{"formula": "FePt2", "sg": "P-62m", "case": "(10-10) surface, 6.4 Å film", "xc": "DFT-r2SCAN", "D(E) averaged from about 0.2 eV below to about 0.2 eV above EF [states/eV per atom]": 0.727, "spin polarisation in the vicinity of the Fermi level [%]": -55.52, "largest atomic spin magnetic moment [Bohr magnetons]": 3.479}
{"formula": "orthorhombic Ca2 In3(100) slab", "sg": "Fdd2, orthorhombic", "case": "8.1-Å-thick slab", "xc": "DFT-r2SCAN", "D(E) averaged from about 0.2 eV below to about 0.2 eV above EF [states/eV per atom]": 0.539}
{"formula": "orthorhombic Fe1 Ni1 Ti4(010) slab", "sg": "Cmmm, orthorhombic", "case": "14.3-Å-thick slab", "xc": "DFT-HSE06", "D(E) averaged from about 0.2 eV below to about 0.2 eV above EF [states/eV per atom]": 0.464, "spin polarisation in the vicinity of the Fermi level [%]": 25.16, "largest atomic spin magnetic moment [Bohr magnetons]": 1.760}
{"formula": "bcc V(111) slab", "case": "12.0-Å-thick slab", "xc": "r2SCAN+D3(BJ)", "D(E) averaged from about 0.2 eV below to about 0.2 eV above EF [states/eV per atom]": 1.605}
{"formula": "monoclinic S10 Sn2 Ti2 V1", "sg": "C2/m, monoclinic", "case": "two-dimensional structure, 2-layer", "xc": "rVV10", "D(E) averaged from about 0.2 eV below to about 0.2 eV above EF [states/eV per atom]": 0.262, "spin polarisation in the vicinity of the Fermi level [%]": 92.42, "largest atomic spin magnetic moment [Bohr magnetons]": 0.939}
{"formula": "CaSc4Zn5", "sg": "P4/mmm", "xc": "WC", "D(E) averaged from about 0.2 eV below to about 0.2 eV above EF [states/eV per atom]": 0.838}
{"formula": "tetragonal C1 N4 Nb1 Ti4(110) slab", "sg": "I4/mmm, tetragonal", "case": "8.5-Å-thick slab", "xc": "HISS", "D(E) averaged from about 0.2 eV below to about 0.2 eV above EF [states/eV per atom]": 0.290}
{"formula": "Ag1 Ti1 Zr1", "case": "(100) thin film, approximately 9 Å thick, with Hg on the outermost Ag sites", "xc": "DFT (LDA)", "D(E) averaged from about 0.2 eV below to about 0.2 eV above EF [states/eV per atom]": 1.133, "spin polarisation in the vicinity of the Fermi level [%]": 9.25, "largest atomic spin magnetic moment [Bohr magnetons]": 0.662}
{"formula": "Al5Se8", "sg": "F-43m", "case": "(001) surface, 10.4 Å film", "xc": "DFT-r2SCAN", "D(E) averaged from about 0.2 eV below to about 0.2 eV above EF [states/eV per atom]": 0.273}
{"formula": "Co2PtNi2", "case": "(110) film, about 7 Å thick (on the ordered crystal's own axes)", "xc": "DFT-HSE06", "remark": "doubtful: the cells may be in different spin or electronic states, so their differences needn't come from the stated change", "D(E) averaged from about 0.2 eV below to about 0.2 eV above EF [states/eV per atom]": 0.249, "spin polarisation in the vicinity of the Fermi level [%]": -5.20, "largest atomic spin magnetic moment [Bohr magnetons]": 2.198}
{"formula": "trigonal Ag2 Ge2 La1 Sr1(11-20) slab", "sg": "P-3m1, trigonal", "case": "9.1-Å-thick slab", "xc": "DFT-r2SCAN", "D(E) averaged from about 0.2 eV below to about 0.2 eV above EF [states/eV per atom]": 0.641}
{"formula": "orthorhombic N3 Sc2 Zr1(001) slab", "sg": "Immm, orthorhombic", "case": "19.1-Å-thick slab", "xc": "DFT-r2SCAN", "D(E) averaged from about 0.2 eV below to about 0.2 eV above EF [states/eV per atom]": 0.241}
{"formula": "tetragonal Hf1 Zn1 Zr4(110) slab", "sg": "P4/mmm, tetragonal", "case": "4.4-Å-thick slab", "xc": "r2SCAN+SOC", "D(E) averaged from about 0.2 eV below to about 0.2 eV above EF [states/eV per atom]": 1.270}
{"formula": "orthorhombic Bi1 Ge1 Pt2(100) slab", "sg": "Pbcm, orthorhombic", "case": "7.8-Å-thick slab", "xc": "DFT-HSE06", "D(E) averaged from about 0.2 eV below to about 0.2 eV above EF [states/eV per atom]": 0.467}
{"formula": "Ca6Pd5Ag", "case": "(010) film, about 15 Å thick ({110} on the underlying cubic axes), with La for the outermost Ca", "xc": "MS-PBEl", "D(E) averaged from about 0.2 eV below to about 0.2 eV above EF [states/eV per atom]": 0.598}
{"formula": "tetragonal As1 Ca1 F1 Ru1", "sg": "P4/nmm, tetragonal", "xc": "vdW-DF", "D(E) averaged from about 0.2 eV below to about 0.2 eV above EF [states/eV per atom]": 0.238}
{"formula": "MnP-type ZrTe", "xc": "DFT-r2SCAN", "D(E) averaged from about 0.2 eV below to about 0.2 eV above EF [states/eV per atom]": 0.390}
{"formula": "hexagonal Al3 Ca3 Ni1 Si2(10-10) slab", "sg": "P-62m, hexagonal", "case": "11.8-Å-thick slab", "xc": "r2SCAN+rVV10", "D(E) averaged from about 0.2 eV below to about 0.2 eV above EF [states/eV per atom]": 0.572}
{"formula": "Ni1 Zn3 Zr2", "case": "(10-10) thin film, slab thickness of about 9 Å, indexed in the ordered cell, Zn atoms nearest the surface replaced with Ag", "xc": "DFT-r2SCAN", "D(E) averaged from about 0.2 eV below to about 0.2 eV above EF [states/eV per atom]": 0.623, "spin polarisation in the vicinity of the Fermi level [%]": 1.54, "largest atomic spin magnetic moment [Bohr magnetons]": 0.808}
{"formula": "tetragonal In1 V2(110) slab", "sg": "I4/mmm, tetragonal", "case": "8.9-Å-thick slab", "xc": "DFT (LDA)", "D(E) averaged from about 0.2 eV below to about 0.2 eV above EF [states/eV per atom]": 1.126}
{"formula": "YAu2In", "sg": "P63/mmc", "xc": "DFT (LDA)", "D(E) averaged from about 0.2 eV below to about 0.2 eV above EF [states/eV per atom]": 0.489}
{"formula": "C1 Ti2", "case": "(100) thin film, approximately 10 Å thick, with Ta on the outermost Ti sites", "xc": "rev-vdW-DF2", "D(E) averaged from about 0.2 eV below to about 0.2 eV above EF [states/eV per atom]": 0.788}
{"formula": "CsCo2S2", "sg": "I4/mmm", "case": "(101) surface, 3.6 Å film", "xc": "DFT-PBEsol", "D(E) averaged from about 0.2 eV below to about 0.2 eV above EF [states/eV per atom]": 0.950, "spin polarisation in the vicinity of the Fermi level [%]": -52.25, "largest atomic spin magnetic moment [Bohr magnetons]": 0.428}
{"formula": "cubic Mg1 Ni2 Zr1", "sg": "Fm-3m, cubic", "xc": "HSE12s", "D(E) averaged from about 0.2 eV below to about 0.2 eV above EF [states/eV per atom]": 0.537, "mean Fermi velocity ⟨vF⟩ [10⁵ m/s]": 5.942}
{"formula": "Y2RuNi", "sg": "P4/mmm", "xc": "v2-sregTM", "remark": "doubtful", "D(E) averaged from about 0.2 eV below to about 0.2 eV above EF [states/eV per atom]": 0.468, "mean Fermi velocity ⟨vF⟩ [10⁵ m/s]": 4.243}
{"formula": "tetragonal Cu2 Si2 Y1(100) slab", "sg": "I4/mmm, tetragonal", "case": "5.9-Å-thick slab", "xc": "r2SCAN+SOC", "D(E) averaged from about 0.2 eV below to about 0.2 eV above EF [states/eV per atom]": 0.508}
{"formula": "tetragonal Sn1 Ta1 Ti1(001) slab", "sg": "I4/mmm, tetragonal", "case": "14.6-Å-thick slab", "xc": "r2SCAN+SOC", "D(E) averaged from about 0.2 eV below to about 0.2 eV above EF [states/eV per atom]": 0.507}
{"formula": "Sr4In2Ga", "sg": "R-3m", "case": "(10-11) surface, 4.8 Å film", "xc": "DFT-HSE06", "D(E) averaged from about 0.2 eV below to about 0.2 eV above EF [states/eV per atom]": 1.281}
{"formula": "Au1 Ca1 In1 Mg1", "case": "(110) thin film, slab thickness of about 12 Å, indexed in the ordered cell, In atoms nearest the surface replaced with Cd", "xc": "optB88-vdW", "remark": "doubtful", "D(E) averaged from about 0.2 eV below to about 0.2 eV above EF [states/eV per atom]": 0.582}
{"formula": "monoclinic Au1 Ga3 Hf3(100) slab", "sg": "C2/m, monoclinic", "case": "9.6-Å-thick slab", "xc": "DFT-PBEsol", "D(E) averaged from about 0.2 eV below to about 0.2 eV above EF [states/eV per atom]": 0.758}
{"formula": "orthorhombic In6 Y1 Zr5(001) slab", "sg": "Immm, orthorhombic", "case": "13.4-Å-thick slab", "xc": "DFT-HSE06", "D(E) averaged from about 0.2 eV below to about 0.2 eV above EF [states/eV per atom]": 0.637}
{"formula": "monoclinic Ag1 Au1 Ni2 Sn4(010) slab", "sg": "C2/m, monoclinic", "case": "6.1-Å-thick slab", "xc": "r2SCAN+rVV10", "D(E) averaged from about 0.2 eV below to about 0.2 eV above EF [states/eV per atom]": 0.546}